{"compound": "α-Al2O3", "system": "iron at an interstitial site (Fe_i), charge +1, spin 3/2, about Ci symmetry, nucleus: Al with 6 O at 1.84 to 1.98 Å, 3.69 Å from the atom with the most spin, mean of 2 alike", "method": "DD-PBE0 on HSE06 geometries", "remark": "the isotropic part lacks core polarization", "²⁷Al isotropic hyperfine coupling constant [MHz]": 0.91, "axial hyperfine coupling constant b of ²⁷Al with A∥ = a + 2b [MHz]": 0.43}